Computed values

Compound & System & Theory & Mn Bader charge [e] & Outward shift of the Mn atom [angstrom] & Minimum Mn-surface bond length [angstrom] & Number of bonds anchoring the manganese atom to the surface that remain \\
\hline
(10-14) MnCl2 surface & top Mn atom (originally bonded to 5 Cl) carrying 1 I (the surface has 1 Cl fewer), 1.58 nm² surface cell & r²SCAN+rVV10 & 1.35 & 0.08 & 2.43 & 4 \\